Simulation summary

When the reaction O-[C3H9Si]* + MoO2Cl2 → O-MoOCl2(O[C3H9Si])* at a full inhibitor layer of (dimethylamino)trimethylsilane (bound by SiMe3(NMe2) + H* → SiC3H9* + C2H7N; 2.5 per nm²) on amorphous HfO2 with 6.7 OH per nm² (1.19 nm² cell, gas at 10 Pa) is calculated with transition-state theory on rev-vdW-DF2//r2SCAN+rVV10 (remark: not checked against measurements; an unconfirmed saddle; one patch of a glass that a learned potential made; the product can fall back, so it assumes a further step that takes 1 s; with estimated vibrations), the log10(net TOF / s⁻¹) at 250 °C, without competing reactions is -6.6, the log10(net TOF / s⁻¹) at 400 °C, without competing reactions is -7.9 and the log10(net TOF / s⁻¹) at 550 °C, without competing reactions is -9.0.
When an ordered monolayer of the phosphonic acid C12H24F3O3P (R-PO(OH)2 → RPO3H* + ½ H2, R = 12,12,12-trifluorododecyl) on bare Mo(110) surface (4.09 molecules per nm², 2 per cell) is calculated with r2SCAN+rVV10 on rev-vdW-DF2 geometries (remark: this kind of calculation missed its lab check; such changes were mostly too negative), the work function change upon coating is -0.57 eV.
We ran DFT (r2SCAN) on the F_i-F_i complex in silicon (Si) (charge 0, C2h symmetry, atom: one of the defect's two F, with 2 Si as neighbours) (remark: further local modes may be missing) and found that its Einstein frequency along the stiffest axis (all other atoms fixed) is 469 cm-1, its Einstein wavenumber along the intermediate principal axis (all other atoms fixed) is 375 cm-1 and its Einstein-oscillator wavenumber ν̃_E for one atom vibrating along its axis of smallest force constant in an otherwise rigid lattice is 147 cm-1.
We ran PBEsol + Boltzmann transport on the clean, flat bcc W(110) surface (primitive surface cell) (remark: the same calculation in r2SCAN missed its lab check) and found that its 1 − p, with p the Fuchs specularity parameter (0 for specular reflection) is 0.059, its thickness-normalized surface resistivity contribution, Δρ·t per surface, thick film, current-direction average is 0.79 μΩ cm nm, its thickness-normalised excess resistivity Δρ·d for one surface of a thick film, current in the [001] direction is 0.60 μΩ cm nm, its thickness-normalised excess resistivity Δρ·d for one surface of a thick film, current in the [1-10] direction is 0.98 μΩ cm nm, its degree of diffuse electron scattering 1 - p without relaxation (0 when purely specular) is 0.064 and its resistivity size-effect coefficient per surface, Δρ × t, thick-film limit, diffuse limit (p = 0) is 13.42 μΩ cm nm.
When the reaction NbBr5* + H* → NbBr4* + HBr* on Si-terminated NbSi2(10-12) is calculated with harmonic transition-state theory on RPBE//rev-vdW-DF2 (remark: a lower path, on which other bonds change too, may exist; probably too high; only an estimate, as no saddle converged; further bonds break past the saddle), the log10 of the forward rate constant in site⁻¹ s⁻¹ at 200 °C and unit coverages is 0.9, the log10 of the forward rate constant in site⁻¹ s⁻¹ at 300 °C and unit coverages is 3.3, the log10 of the forward rate constant in site⁻¹ s⁻¹ at 400 °C and unit coverages is 5.0 and the base-10 logarithm of the per-site reverse rate constant in s⁻¹ at 300 °C and unit coverages is 5.8.
When gaseous MgH(tBu) (name: (tert-butyl)hydridomagnesium) is calculated with CCSD(T)//ωB97X-D3(BJ) (remark: not checked against measurements), the vertical ionization energy is 7.97 eV, the adiabatic ionization potential is 7.31 eV, the AEA is 0.28 eV and the anion vertical detachment energy is 0.73 eV.
We ran B3LYP-D4/C-PCM with no outer waters on [RuO(HO2)2(O2)(H2O)](aq) (trigonal bipyramidal, triplet, ligand bound by 3 O, protonated at O ×2; ligand, in any protonation state: peroxide) (remark: a ligand is largely a radical, so the oxidation state is only formal) and found that its highest harmonic frequency is 3713 cm-1.
We ran LAK on r2SCAN geometries on a Ga atom (neighbours O at 1.86, 1.87 and 1.91 Å; H at 2.18 Å; nearest metal Ga at 3.07 Å; 1.7 Å from the defect) with the most spin in its sphere at an O vacancy holding one H (charge 0; as H on metal; the missing O was bonded to 3 Ga; nearest metals Ga at 1.7 Å, Ga at 1.8 Å, Ga at 2.0 Å, Ga at 3.2 Å and Ga at 3.5 Å) in amorphous Ga-Zn oxide (Ga:Zn = 5:1) (remark: a learned potential made the glass; this form is never the stable one in HSE06) and found that its spin-up minus spin-down s-electron count in the atomic PAW sphere is 0.120 electrons, its p-orbital spin population in the atom's PAW sphere is 0.089 electrons and its net spin of d character in the atom's projector augmented-wave sphere is 0.005 electrons.